compound	system	functional	result
zinc-blende SiC	(B_Si + C_Si) complex, 3C polytype, charge 0, spin 1/2, about Cs symmetry, nucleus: C with 4 C at 1.57 to 1.68 Å, part of the defect, 1.57 Å from the atom with the most spin	DD-PBE0 on HSE06 geometries	¹³C Fermi contact term a -21.2 MHz; dipolar part of the ¹³C hyperfine interaction, (A∥ − A_iso)/2 0.73 MHz; spin density integrated over the atom's Voronoi cell -0.006 electrons
diamond (C)	(Si_C + V_C) complex, charge +1, spin 1/2, about C2h symmetry, nucleus: C with 4 C at 1.52 to 1.55 Å, 1.52 Å from the atom with the most spin, mean of 4 alike	HSE	¹³C Fermi contact term a -5.01 MHz; dipolar part of the ¹³C hyperfine interaction, (A∥ − A_iso)/2 2.13 MHz; spin density integrated over the atom's Voronoi cell 0.008 electrons; integrated s spin density inside the atomic PAW sphere -0.001 electrons; spin-up minus spin-down p occupation in the atom's PAW sphere 0.005 electrons